Simulation summary

HSE gives interstitial Si near the interface of SiO2 on Si(001) (model 3) (1.0 Å from interface 1 in a-SiO2, bonded to 3 O for q = +2 and to 1 H + 3 Si for q = 0) (remark: one site in one model; shallow levels aren't counted; includes a wider rearrangement of the stack; the defect moves or rebonds away from this site) a q for all EF within the Si band gap of 0.00 e.